{"compound": "ordered Pt2Ge0.5Si0.5", "space_group": "P4/mmm", "method": "r²SCAN", "distance between the nearest platinum and silicon atoms [Å]": 2.47, "distance between the nearest platinum and germanium atoms [Å]": 2.55}
{"compound": "CrCa2N3", "space_group": "C2/c", "method": "HSE", "max abs(m) in Cr atomic spheres [μB]": 0.73}
{"compound": "C16H13ClN2O3", "space_group": "Cc", "method": "r²SCAN+rVV10 shifted to the HSE06 gap", "refractive index (589 nm, nearly ⊥ ab plane)": 1.94, "refractive index at 589 nm for light polarized along b": 2.12, "refractive index n at 3° from [100] (λ = 589 nm)": 2.13}
{"compound": "Al3ZnZr2", "space_group": "R-3m", "method": "r²SCAN", "distance between the nearest zinc and aluminum atoms [Å]": 2.62, "distance between the nearest zirconium and aluminum atoms [Å]": 3.07}
{"compound": "Mn2HPO3F2", "space_group": "Pnma", "method": "r²SCAN+U", "Mn 3d electron count per atom (filled states)": 5.1, "occupied Mn 3d band centre relative to the VBM [eV]": -1.86, "H 1s electron count per atom (filled states)": 1.0, "occupied H 1s band centre relative to the VBM [eV]": -5.05, "P 3p electron count per atom (filled states)": 1.5, "occupied P 3p band centre relative to the VBM [eV]": -6.36}
{"compound": "SnRh2Ca5", "space_group": "I4/mcm", "method": "r²SCAN", "optical absorption per unit volume of a small spherical particle in water between 400 and 700 nm [μm²/μm³]": 20, "optical absorption per unit volume of a small spherical particle in water between 700 and 1350 nm [μm²/μm³]": 5.7}
{"compound": "Rb3Sc2CrS6", "space_group": "C2/m", "method": "r²SCAN", "ΔE_hull [meV/atom]": 20, "cohesive energy (E_coh) [eV/atom]": 4.34, "ρ_calc [g cm⁻³]": 3.49}
{"compound": "Ga2Ir2MgY", "space_group": "P-3m1", "method": "r²SCAN", "DOS(EF) [per eV per atom]": 0.21}